Computed values

interstitial H near the SiO₂/GaN interfaces on both polar faces (4.8 Å into the GaN from interface 2, the N face, (000-1), of GaN against SiO2, bonded to 1 N at charge +1, bonded to 3 Ga at charge -1) was studied in HSE06 (remark: one site in one model; this method missed its lab check), where its +1/-1 CTL relative to the GaN VBM equals 2.83 eV, its (+1/-1) charge transition level below the CBM of GaN equals 0.38 eV, its E(+1/-1) − E_V, with E_V of amorphous SiO₂ equals 3.90 eV and its conduction band minimum of amorphous SiO₂ minus the (+1/-1) charge transition level equals 3.57 eV.